Calculated properties

r²SCAN ΔSCF on r²SCAN+rVV10 geometries gives an O atom (in C2H7O3Si; bonded to H and Si; accepting an H bond from O, donating an H bond to O) of the adsorbed product of the step O-Si(nPr)(OMe)2* + H2O → O-Si(OH)(OMe)2* + C3H8 (earlier: Si(nPr)(OMe)3 binds at O-H and loses OMe as MeOH) on low-cristobalite SiO2 (101) facet terminated by single silanols at 4.9/nm² (adsorbed at a surface density of 0.61 × 10¹⁴ per cm²) (remark: its lab check passed, but had no case like this; the product may have lower forms) a core-level O 1s binding energy (from the vacuum level of the adsorbate-free surface, calibrated to one measured line) of 538.51 eV, a core-level O 1s binding-energy shift (relative to the substrate's own line) of 0.54 eV, an initial-state part of the O 1s shift (relative to the substrate's own line) of 0.08 eV and a final-state (screening) part of the O 1s shift (relative to the substrate's own line) of 0.46 eV.